Compound; Space group; Case; Method; Remark; Highest Γ-point phonon frequency [1/cm]
LaPd₂Ag₃; #191; -; HSE06; without LO-TO splitting; 237
LaCu2InO4; P-3m1; +3% biaxial strain in the (0001) plane; HISS+SOC; without LO-TO splitting; 728
Cu₂GaAlTe₄; #82; -; MACE-MPA-0 (machine-learned potential); without LO-TO splitting; 279
Pd₃Rh; #221; -; vdW-DF2; without LO-TO splitting; 188
AgCuCdSnSeS₃; #1; +1.5% equibiaxial strain in (010); r²SCAN; without LO-TO splitting; 311
PtCu3Ag2; P-3m1; on the lattice of NiCu3Ag2; MACE-MPA-0 (machine-learned potential); without LO-TO splitting; 235
TaCr; #221; -; PET-OMAD-S (machine-learned potential); without LO-TO splitting; 259
ZnLa₃O; #221; -; r²SCAN; without LO-TO splitting; 363
InPS₃Se; #1; -3% [001] uniaxial strain; PBEsol; without LO-TO splitting; 539
PbWO₃; #221; -; LDA; without LO-TO splitting; 621
ordered Sr₀.₅Ca₀.₅O; #123; -; vdW-DF-cx; without LO-TO splitting; 384
BeZn₅Te₆; #156; -; r²SCAN; without LO-TO splitting; 456
C16 Zr₂Ni; #140; -; HSE06; without LO-TO splitting; 206
V₂Pd₅Rh; #139; -; r²SCAN; "doubtful; without LO-TO splitting"; 255
BeLiVO₄; #82; under biaxial strain of +2.25% in the (100) plane, other dimensions fixed; r²SCAN; without LO-TO splitting; 883
CaLaNi₂Si₄; #38; -; PBEsol; without LO-TO splitting; 400